Calculations on Cs2NiO2(110) (I4/mmm) with r²SCAN+U yield a γ_surf of 0.17 J m-2.
With r²SCAN, we obtain for La17TmSc6O36(-111) (P1) (remark: may be polar) a γ_surf of 1.14 J m-2.
Calculations on ordered Sc0.5Al0.5N(120) (Pna2_1) with r²SCAN yield a γ_surf of 1.90 J m-2.
Calculations on Hf3NiC(023) (Cmcm) (no spin) with r²SCAN yield a γ_surf of 2.29 J m-2.
With r²SCAN, we obtain for the (301) surface of MnFe8 (I4/mmm) a γ_surf of 2.36 J m-2.
Calculations on the (001) surface of ScNiZn (Cmcm) (no spin) with r²SCAN+rVV10 yield a γ_surf of 1.86 J m-2.
Calculations on FeB-type YPt(100) with r²SCAN yield a γ_surf of 1.44 J m-2.
With r²SCAN+rVV10, we obtain for palladium monotelluride(100) (P4_2/m) a γ_surf of 0.68 J m-2.
Calculations on Ag3SnTe4(101) (I-42m) with r²SCAN+rVV10 yield a γ_surf of 0.40 J m-2.
With r²SCAN, we obtain for the (100) surface of Pd4Cu3Ge (I4/mmm) a γ_surf of 1.37 J m-2.
With r²SCAN, we obtain for Sr8Fe3N8(010) (C2/m) a γ_surf of 0.73 J m-2.
With r²SCAN, we obtain for Cd15Be8NbO24(010) (P1) a γ_surf of 0.70 J m-2.
With r²SCAN+rVV10, we obtain for Sb3Se2(01-12) (R-3m) a γ_surf of 0.23 J m-2.
With r²SCAN, we obtain for Cu6Ge(11-23) (R-3m) a γ_surf of 1.48 J m-2.
With r²SCAN, we obtain for Zr3S(411) (P4_2/n) a γ_surf of 1.56 J m-2.
With r²SCAN, we obtain for Zn35CrO36(10-10) (P3m1) a γ_surf of 1.07 J m-2.
With PBEsol, we obtain for Y2Ni2In(061) (Cmmm) (no spin) a γ_surf of 1.37 J m-2.
Calculations on ordered TiGe0.25Si1.75(2-13) (P-1) with r²SCAN+rVV10 yield a γ_surf of 1.79 J m-2.
With r²SCAN, we obtain for Zr5Sn4(11-20) (P6_3/mcm) a γ_surf of 1.54 J m-2.
Calculations on Nb3As(120) (P4_2/n) with r²SCAN yield a γ_surf of 1.97 J m-2.
Calculations on Gd6Zn23(311) (Fm-3m) with r²SCAN yield a γ_surf of 1.31 J m-2.
With r²SCAN+rVV10, we obtain for sphalerite zinc telluride(110) a γ_surf of 0.44 J m-2. Experimentally, it has a surface energy of 0.56 J/m² ((110) face, fracture energy, fracture experiments).
Calculations on VSe2I2(010) (C2/m) with r²SCAN yield a γ_surf of 0.06 J m-2.
Calculations on YHf2N3(10-10) (P6_3/mmc) with r²SCAN yield a γ_surf of 1.79 J m-2.